DFT results

DFT-r2SCAN run on Cu in Fm3̄m, substitutional In-Rh pair (both on Cu sites), separated by 2.63 Å, their lattice sites by 2.53 Å, 4 host atoms adjacent to both, 108-site supercell finished: minimum Rh-Cu distance = 2.52 Å, offset Δr(Rh) from the lattice site = 0.07 Å